Crystal & Symmetry & Theory & Result \\
\hline
NbSbO$_5$ & No. 2 & DFT-HSE06 & theoretical smallest direct band-gap energy E$_g$,dir 4.28 eV \\
KTaB$_2$O$_6$ & No. 36 & r²SCAN, for its lowest face & surface energy γ 0.13 J/m^2; ionization potential of the surface 7.69 eV \\